Formula  System  Functional  Remark  Net spin on the atom (in its Voronoi cell) [electrons]
hexagonal La2O3  (Sr(La) + Y(La)) complex, charge 0, spin 1/2, about C1 symmetry, nucleus: La with 7 O at 2.36 to 2.73 Å, 2.66 Å from the atom with the most spin  PBEsol on HSE06 geometries  a lower, rearranged state exists  -0.006